DFT results

| compound | space group | case | theory | remark | result |
|---|---|---|---|---|---|
| rhombohedral GaInZnO4 | R3m, rhombohedral | interstitial Li (Li_i) | HSE06 + a hydrogenic model with r²SCAN's band mass | a lower state may be missing; the host's gap may be too narrow; this method missed its lab check | donor level (1+/0) above Ev 3.03 eV; donor level (1+/0) below Ec 0.03 eV |
| monoclinic ZrO2 | P21/c | interstitial N, in its lowest form at each charge | HSE06 hybrid DFT | not checked against measurements | transition level (1+/1-) above Ev 2.55 eV; pressure coefficient of ε(+1/-1) − EV 7 meV/GPa; ∂(E_CBM − ε(+1/-1))/∂P -11 meV/GPa |